Computed values

N-terminated rock-salt TiN(111) / Al-terminated θ-CuAl2(110) junction, listed from the bottom up, matched at 19:7 surface cells, strained by up to 1.4%, each crystal's close-packed rows turned from the last one's by 10° by PBEsol (remark: the same calculation in r2SCAN missed its lab check; an idealized interface; a layer is distorted or partly rebuilt; a lower structure may exist) -> work of adhesion (WoA) at the bottom TiN/top CuAl₂ interface 2.98 J/m^2